Simulation summary

With BEEF-vdW, we obtain for Cd substituting for Pd (next to 7 Au, 3 Cu and 2 Pd) in Pd2Au2Cu (space group No. 12) (12.5% Cd substitution) (remark: doubtful: the average over energy may be far from the value at the Fermi level itself, and can even change the other way) a density of states within about 0.4 eV of the Fermi level of 0.398 states/eV per atom.

Calculations on a neutral Ge vacancy (4-fold site) in LaPtGe2 (space group P21/m) (32-atom cell) with DFT-PBEsol yield a density of states within about 0.4 eV of the Fermi level of 0.440 states/eV per atom.

With DFT-r2SCAN, we obtain for Hf substituting for Au in purple gold (AuAl2) (12.5% Hf substitution) (remark: doubtful: the k-mesh, or the interpolation on it, may be too coarse) a density of states within about 0.4 eV of the Fermi level of 0.301 states/eV per atom.

Calculations on Ir substituting for Ni in β1-Ni3Si (1 of 24 replaced) with OFR2 yield a density of states within about 0.4 eV of the Fermi level of 0.670 states/eV per atom.